- α-cristobalite SiO2(101) with 4.9 single silanols per nm², loss peak (mostly the O-H stretch of weakly hydrogen-bonded OH bonded to Si; the higher in wavenumber of 2 such) in the infrared difference spectrum (after less before, reacting groups only, field normal to the surface, 20 cm-1 line width) of the step O-H* + SiPh(OMe)3 → O-SiPh(OMe)2* + MeOH, 1.6 nm² cell: r2SCAN+rVV10 (remark: not checked against measurements; the product may have lower forms) loss of infrared intensity per cell, expressed as that of a single line of equal height 12 km/mol